Computed values

With r2SCAN, we obtain for CuAlSi2P4 (I-4) a heat of formation of -0.41 eV per atom.
With r2SCAN, we obtain for titanium tungsten carbide (TiWC2) (R-3m) a heat of formation of -0.50 eV per atom.
Calculations on LiSrN (Pnma) with optB86b-vdW yield a heat of formation of -0.63 eV per atom.
Calculations on hexagonal Rb3Sb (P63/mmc) with r2SCAN+rVV10 yield a heat of formation of -0.51 eV per atom.
Calculations on intermetallic Au3TlBi2 (P3m1) with PBE yield a heat of formation of -0.03 eV per atom.
Calculations on lithium calcium hafnium nitride (Li2Ca5Hf10N16) (R-3m) with r2SCAN+rVV10 yield a heat of formation of -1.85 eV per atom.
Calculations on Li2RhSi (F-43m) with r2SCAN yield a heat of formation of -0.56 eV per atom.
Calculations on Sc2SeS2 (Immm) with r2SCAN yield a heat of formation of -2.11 eV per atom.
With r2SCAN, we obtain for cesium erbium zinc telluride (CsErZnTe3) (Cmcm) a heat of formation of -1.30 eV per atom.
Calculations on samarium tantalum oxide (Sm3TaO7) (Ama2) with r2SCAN yield a heat of formation of -3.65 eV per atom.
Calculations on scandium tin carbide (Sc3SnC) (Pm-3m) with PBE yield a heat of formation of -0.80 eV per atom.
With r2SCAN+rVV10, we obtain for sodium copper phosphide (NaCuP) (P63/mmc) a heat of formation of -0.30 eV per atom.
With r2SCAN, we obtain for intermetallic In3GaSn (P21/m) a heat of formation of 0.07 eV per atom.
Calculations on intermetallic Mg3Cd2 (P4/mbm) with r2SCAN yield a heat of formation of -0.03 eV per atom.
Calculations on lutetium iridium silicide (LuIrSi) (Pnma) with PBE yield a heat of formation of -1.08 eV per atom.
Calculations on lithium copper oxide (Li3CuO2) (R-3m) with r2SCAN yield a heat of formation of -1.56 eV per atom.